DFT results

tetragonal Rb₂K₅O₂Br₃ (I4/mmm, tetragonal) by r2SCAN+rVV10 => mn* parallel to the (001) plane 0.40 m0, conduction-band effective mass along c 0.46 m0